Calculated properties

MoN [Pnma, orthorhombic], bound P–vacancy pair, with the vacancy on the Mo site,, vacancy creation plus P insertion beside 3 N, PH₃ dissociating to supply P and give off H₂, removed Mo at the pure element's chemical potential by PBEsol on rescaled r²SCAN geometries (remark: not checked against measurements; the defect's cell may have distorted, which slightly raises its energy) => solution energy E_sol excluding zero-point energy 3.51 eV, solution energy including r2SCAN zero-point energy 3.34 eV
otherwise Cl-covered Ge(001)-2×1, reaction SiH3Cl(g) → SiH3* + Cl* (dissociative adsorption) at the two atoms of one dimer (bare Ge and bare Ge), 2.56 nm² cell by transition-state theory on r²SCAN+rVV10 (remark: this method missed its lab check on barriers) => log10 r (r in s⁻¹ per free site), from the gas phase at 1 Torr and 300 °C 2.2, log10 r (r in s⁻¹ per free site), from the gas phase at 1 Torr and 400 °C 2.2, log10 r (r in s⁻¹ per free site), from the gas phase at 1 Torr and 500 °C 2.1, log k (base 10, s⁻¹) referenced to the adsorbed state, T = 300 °C 7.0, log k (base 10, s⁻¹) referenced to the adsorbed state, T = 400 °C 7.7, log k (base 10, s⁻¹) referenced to the adsorbed state, T = 500 °C 8.3
rhombohedral BaTiO3 [R3m], interstitial N by r²SCAN with HSE06 band edges (remark: a lower state may be missing; an unsure finite-size correction; the host's gap is unsure) => (5+/3+) level relative to the valence band maximum 0.53 eV, (5+/3+) level's depth below the conduction band minimum 3.43 eV
Zn substituting for Si at the (131) twin boundary in C54 TiSi2, substituting on the most compressed Si site, one solute atom per 0.73 nm², with a the shortest axis and c the longest by DFT-r2SCAN (remark: not checked against measurements) => impurity segregation energy with respect to a substitutional lattice site in bulk TiSi₂ (negative if bound) -0.20 eV
Ta(N(CH₃)₂)5(NH₃)* ⟶ Ta(N(CH₃)₂)4(NH₃)* + N(CH₃)₂* at the N-terminated ε-phase TaN(10-11) surface by rev-vdW-DF2 => breaking Ta-N bond distance at the TS 2.90 angstrom, abs(ν_imag) at the TS, rigid slab 33 cm^-1, net atomic Bader charges summed over the adsorbate in the transition state 0.04 e, ZPE correction to the forward barrier -0.01 eV
extra Ga atom at an interstitial site near the amorphous HfO₂/amorphous In₃GaZn₂O₈ interface, 0.0 Å into the amorphous In3GaZn2O8 from interface 2, bonded to 4 O at charge +3, bonded to 1 Ga + 3 O at charge +1 by DFT-r2SCAN (remark: one site in one model; one charge is only metastable; includes a wider rearrangement of the stack; not converged with the cell's size; the same calculation in HSE06 missed its lab check) => +3/+2 trap level above the valence band edge of amorphous In₃GaZn₂O₈ 3.21 eV, +3/+1 trap level above the valence band edge of amorphous In₃GaZn₂O₈ 2.31 eV
Ta [Im-3m, cubic], rhodium atoms randomly occupying tantalum lattice sites, defect-to-lattice-site ratio 3.0:100, frozen ions, orientationally averaged by r²SCAN + Kubo-Greenwood on PBEsol geometries => electrical resistivity in the T → 0 limit 6.8 μΩ-cm, ρ_res/c (c = defect concentration) 2.3 μΩ cm per % of sites
Ru substituting for Si at the coincidence interface of C54 TiSi2(001) with Ti-terminated TiN(111), most stable site, one solute atom per 1.38 nm², matched at 7:19 surface cells, rotated by 4.2°, TiN strained by -3.1% and -3.6%, with a the shortest axis and c the longest by DFT-r2SCAN (remark: an idealized interface, with no sites tried inside the TiN; the host has moments that may be an artifact; the interface was relaxed in a higher electronic state) => shortest Ru-Si distance from the solute 2.32 angstrom, shortest Ru-Ti distance from the solute 2.61 angstrom, m_Hirshfeld of the Ru solute 0.00 Bohr magnetons, Voronoi volume V_V of solute Ru 13.6 Å^3
P21/c monoclinic phase of ZrO₂ with Ge dopants on 3.12% of cation sites and Ti co-dopants on 3.12%, relaxed lattice parameters and positions (zero stress), one Zr₃₀GeTiO₆₄ SQS, no configurational averaging by DFT-PBEsol (remark: not checked against measurements) => ΔE vs. Pca2_1 -51.2 meV per formula unit
(2×1)-reconstructed Si₀.₅Ge₀.₅(100) with each dimer atom capped by a single H, surface Si atom (bonded to H, Si and Ge, and to Cl of the adsorbate; 0.1 Å below the adsorbate-free surface's top heavy atom) beside reacted InCl3 (inserted into a surface Ge-Si bond), θ = 0.82 nm⁻² by r²SCAN ΔSCF on r²SCAN+rVV10 geometries (remark: its lab check passed, but had no case like this; one random arrangement of the alloy; other products may be lower) => Si 2p3/2 core ionization energy (relative to the vacuum level of the surface with no adsorbate, calibrated using one experimental peak) 105.17 eV, Si 2p3/2 chemical shift referenced to the substrate's own Si 2p3/2 line 1.21 eV, initial-state term of ΔE_B(Si 2p3/2) relative to the substrate line 0.78 eV, Si 2p3/2 core-level shift from the substrate line (final-state part only) 0.43 eV
amorphous In-Zn oxide (In:Zn = 1:2), 12 non-hydroxyl O atoms (those within 4 Å of the defect) at interstitial H (charge +1; as a hydroxyl; nearest metals Zn at 2.3 Å, Zn at 2.4 Å, In at 2.5 Å, Zn at 2.5 Å and Zn at 2.6 Å) by DFT-r2SCAN (remark: not checked against measurements; a learned potential made the glass; without the cell's charged background, about 0.2 eV higher per unit of positive charge) => initial-state ⟨E_B(defect) − E_B(no defect)⟩ for the O 1s level of the same atoms 0.08 eV
thermal ALD of IrAl on Al/Ir-terminated IrAl(110) from Ir(EtCp)(cod), then Al(C2H5)3, doses: 10 Pa for 2 s then 100 Pa for 10 s, with 5 s purges, cod: 1,5-cyclooctadiene by a mean-field microkinetic model on r²SCAN+rVV10//rev-vdW-DF2 (worse than guessing on published processes) (remark: this model missed its lab check; the model has no sink for the precursor's carbon, so any that stays limits growth; no growth of IrAl, with solid C favoured; that may be false, as this functional puts deposition too far uphill) => net Al atom uptake per ALD cycle at 200 °C 0.00 atoms/nm², net Ir atom uptake per ALD cycle at 200 °C 0.0054 atoms/nm²
fluorinated α-phase Al₂O₃(0001), 15.3 bridging fluorine atoms per square nanometre, recoil ejection of AlF from the surface, collective outward surface-normal recoil of 7.416 eV on AlF with its co-shared ligands, 3 Al-O, 2 Al-F and 1 F-Al substrate bonds, Al 0.84 Å below the highest atom, 1.37 nm² cell, 0 K, one trajectory, ejecta = kicked atoms and ligands that came along, less those that separated by r²SCAN molecular dynamics (remark: may be off, as the trajectory didn't conserve energy well) => kinetic energy associated with the fragment's normal velocity at 154.67 fs 0.21 eV
displacement of one H₂O from [Zn(NO₃)₂(H₂O)₄] by NO₃⁻ to yield [Zn(NO₃)₃(H₂O)₃]⁻ in water, ligand, in any protonation state: nitrate by ωB97M-V/SMD//B3LYP-D4 with 12 explicit outer waters (remark: this method missed its lab check; the method's mean absolute error on like measurements is 2.5 log units) => base-10 logarithm of the binding constant K at 25 °C -1.3, standard reaction Gibbs energy at 25 °C 7.4 kJ mol⁻¹
metathesis reaction ReF₆ + Al(C₂H₅)₃ → Re(C₂H₅)F₅ + Al(C₂H₅)₂F in the gas phase by r²SCAN-D4//ωB97X-D3(BJ) (remark: not checked against measurements; strong spin-orbit coupling is left out) => enthalpy change from reactants to products at 298 K -120.6 kJ mol⁻¹
ZnTe [F-43m, cubic], tellurium divacancy (V_{Te}–V_{Te}), lowest formation energy configuration for each q by DFT-HSE06 (remark: not checked against measurements) => change in defect formation energy at -1.5% volumetric strain under hydrostatic deformation, charge state 0 -113 meV, change in defect formation energy at +1.5% volumetric strain under hydrostatic deformation, charge state 0 78 meV, E_f(ε) − E_f(0) for charge state q = 0, biaxial strain ε = -2% in the (001) plane, most favorable orientation -289 meV, ΔE_form (-1% strain, uniaxial stress ∥ [110], q = 0, most stable orientation) -90 meV, ΔE_form (+1% strain, uniaxial stress ∥ [110], q = 0, most stable orientation) -11 meV
product complex of the gas-phase reaction HfCp2Cl2 + Si(OSiH3)3 → HfCp2Cl + SiCl(OSiH3)3, doublet; second reactant: a molecular model of an E′ centre, which is a threefold Si with an unpaired electron; surface modeled: silica by ωB97X-D3(BJ) => relative entropy at 298 K and 1 bar (vs. separated reactants) -226.3 J/(mol K), Σq_Hirshfeld (atoms of reactant 1) -0.04 e, net spin population (α − β) on the first reactant moiety 0.98
RhH(CO)₄ + NH₂ → Rh(CO)₄ + NH₃ (abstraction, gas phase) by transition-state theory with Eckart tunneling on PBE0-D3(BJ)//ωB97X-D3(BJ) (remark: not checked against measurements; overstated, as the saddle lies below the reactants) => decadic logarithm of the reaction rate constant in cm³ per molecule per second at 100 °C in the high-pressure limit -11.7, decadic logarithm of the reaction rate constant in cm³ per molecule per second at 200 °C in the high-pressure limit -11.8, decadic logarithm of the reaction rate constant in cm³ per molecule per second at 300 °C in the high-pressure limit -11.9, decadic logarithm of the reaction rate constant in cm³ per molecule per second at 400 °C in the high-pressure limit -12.0
otherwise uncovered silicon (001) surface with 2×1 periodicity, reaction SnCl3* → SnCl2* + Cl* (decomposition of an adsorbed fragment; the group's Cl moves to a surface Si atom that is three or more bonds from its site, and its Sn atom bonds to a surface Si atom that is three or more bonds from its site) at the two atoms of one dimer (Si-SnCl3 and Si-Cl), periodic surface cell, 2.36 nm² by RPBE//r²SCAN+rVV10 (remark: r2SCAN+rVV10 missed its lab check on barriers; a higher saddle may lie on the way; may be too high, as neighbouring dimers tilt alike at a saddle; the saddle covers only a later part of the step; the surface rearranged as it relaxed) => ΔE‡ (from the start of the path) 0.05 eV, maximum uphill energy along the reaction pathway, from any state to any later one 0.06 eV
decomposition of AlI₃* to AlI₂* + I* over aluminum-terminated Al₃Ta(110) with preadsorbed chlorine (8.6 atoms/nm²), cell cross-section 1.4 nm^2 by r²SCAN+rVV10//rev-vdW-DF2 (remark: the same calculation in rev-vdW-DF2 missed its lab check on clean surfaces' barriers; the layer has a lower arrangement that the search missed; the surface itself rearranges; counts from the reactant's rearranged layer; may include a further rebuilding of the surface) => TS energy vs. gas-phase reactant 0.49 eV
amorphous In-Ga-Zn oxide (In:Ga:Zn = 1:4:1), O atom (neighbours Ga at 1.95 Å (which has 5 O), Ga at 2.10 Å (5 O), In at 2.14 Å (5 O), In at 2.17 Å (6 O); 2.45 Å from the defect) at an O vacancy (charge 0; the missing O was bonded to 1 In, 2 Ga and 1 Zn; nearest metals Ga at 1.5 Å, Zn at 1.7 Å, Ga at 2.3 Å, In at 2.3 Å and Ga at 3.5 Å) by LAK with a full core hole on r²SCAN geometries (remark: such values missed their lab check; a learned potential made the glass) => shift in the O K-edge absorption threshold with respect to the same atom without the defect -0.09 eV, O K-edge NEXAFS centroid shift referenced to the same atom without the defect -0.14 eV
polar orthorhombic (Pca21) HfO₂ with Y on 3.12% of the cation sites and H on 1.56% of the anion sites, fully relaxed, one Hf₃₁YO₆₃H SQS, uniform switching through the tetragonal P4_2/nmc structure by DFT (LDA) (remark: not checked against measurements) => barrier height for polarization switching 72.4 meV per formula unit, energy difference between the reversed and initial states at fixed dopant positions 7.0 meV per formula unit, c-axis spontaneous polarization, half the polarization change on switching 54.7 μC/cm2
aqueous [TeO2(C2H3O2)(OH)3]²⁻, octahedral, singlet, ligand bound by 1 carboxyl O; ligand, in any protonation state: acetate by ωB97M-V/SMD//B3LYP-D4 with no outer waters => highest occupied MO energy -9.749 eV, energy of the lowest unoccupied molecular orbital (which may be diffuse) 0.097 eV, solvation energy ΔE_solv in implicit solvent -907.7 kJ mol⁻¹, dipole moment (origin at the center of mass) 10.63 D
reaction Pt(CH2)(CH3)2(Cp)* → Pt(CH3)2(Cp)* + CH2* on Pt(111) by optB88-vdW//rev-vdW-DF2 (remark: this method puts whole depositions too far uphill; an adsorbate's ring lies on the surface, and has nearly left its metal) => reaction energy with each species adsorbed separately -0.47 eV
amorphous oxide with a metal composition of In:Ga:Zn = 2:1:1, O atom (bonded to 2 In, 1 Ga and 1 Zn; 3.73 Å from the defect) at an O vacancy (charge +2; the missing O was bonded to 1 In, 2 Ga and 1 Zn; nearest metals In at 1.9 Å, Ga at 2.2 Å, Zn at 2.2 Å, Ga at 2.3 Å and Zn at 2.9 Å) by HSE06 on r²SCAN geometries (remark: such values missed their lab check; a learned potential made the glass) => C_Q (e²qQ/h) of ¹⁷O 2.07 MHz
hydroxylated bixbyite In2O3(111), with 3.4 bridging OH per nm², N atom (in H3N2; bonded to H and N, and to 2 In of the surface) of the adsorbed product of the step OH* + N2H4 → NHNH2* + H2O, coverage 0.56 per nm² by HSE06 ΔSCF on r²SCAN+rVV10 geometries (remark: not checked against measurements; the product may have lower forms) => ΔE_B(N 1s) relative to N coordinated by 2 H and one N in N₂H₄ gas -2.64 eV
β-Si₃N₄ (0001) surface with NH₂ and NH densities of 6.0 and 6.0 nm⁻², respectively, reaction N-H* + HfBr4 → N-HfBr3* + HBr (first ligand exchange), periodic surface cell, 1.50 nm² by r²SCAN+rVV10 (remark: this method missed its lab check on barriers; a lower path may exist; the path ends above the lowest product, and the step's own rise may be far lower) => overall activation energy, largest rise from any state to a later one, with desorption included 1.18 eV
polar orthorhombic (Pca21) Hf₀.₅Zr₀.₅O₂ with Er on 6.25% of the cation sites and compensating vacancies on 1.56% of the O sites, ε = 0% (biaxial), (111) film, Hf₁₅Zr₁₅Er₂O₆₃ SQS supercell, uniform P reversal along the tetragonal-mediated path by HSE06 on r²SCAN+rVV10 geometries (remark: not checked against measurements) => barrier height for polarization switching 47.1 meV per formula unit
SiC [P63mc], P on C's site at the Si core of the basal 30° Shockley partial, 4H polytype, Burgers vector 1/3⟨1-100⟩, line along ⟨11-20⟩, glide plane (0001), core structure: glide set, with its core atoms paired along the line, one defect per 12.3 Å of line by DFT-r2SCAN (remark: this method missed its lab check in Si) => dislocation binding energy of the defect with charge +1, positive if attractive 0.99 eV
Sr-doped monoclinic HfO₂ (P21/c) with Sr on 6.25% of cation sites and charge-compensating vacancies on 3.12% of O sites, film constrained in plane to the (001) net of the polar phase, biaxially strained by -2%, own lowest-energy orientation, alloy modeled by one Hf₃₀Sr₂O₆₂ SQS by r²SCAN+rVV10 => average bond distance of Sr to its bonded neighbors 2.392 angstrom
Cu2Al3 [P-3m1], free-standing 0.5 nm thick (0001) film, 5 atomic layers, both faces Al-terminated and cut 0.95 Å above the next Cu layer by RPBE on rescaled r²SCAN geometries (remark: this method missed its lab check on elements' work functions) => electron work function 4.27 eV
amorphous In-Zn oxide (In:Zn = 1:5), Zn atom (bonded to 4 O at 1.94 to 2.08 Å), defect-free, quenched sample 5 by LAK on r²SCAN geometries (remark: such values missed their lab check; a learned potential made the glass; the sign means little, as η is near 1) => electric quadrupole interaction constant C_Q(⁶⁷Zn) 15.9 MHz